- nickel ruthenium telluride (NiRuTe₄) (P2₁/c), (100)-oriented surface: r2SCAN+rVV10 surface energy 0.79 J/m2
- titanium carbide (Ti₃C) (P3̄m1), (101̄2)-oriented surface: DFT-PBEsol vacuum work function 4.01 eV
- C1 Sb3 Sr2 Th3 (P6₃/mcm): DFT-r2SCAN magnetic moment 0.00 μB/atom
- La2 N9 Re1 Sr1 W2 (P3c1): DFT-r2SCAN ρ_calc 8.94 g cm⁻³, signed distance to the hull of all other phases (positive above) 49 meV atom⁻¹
- titanium cobalt nickel antimonide (Ti₂CoNiSb₂) (P4̄m2), (113)-oriented surface, spin polarization neglected: DFT-r2SCAN vacuum work function 4.23 eV
- Al1 Ba2 H1 O9 P2 (P2₁/m): DFT-r2SCAN formation energy from the elements -2.91 eV atom⁻¹
- Ca4Bi9CdSbO30 (P3): DFT-HSE06 bandgap calculated with spin–orbit coupling (SOC) 2.42 eV
- Lu4CoIr3 (Im-3m): DFT-r2SCAN magnetic moment 0.00 μB/atom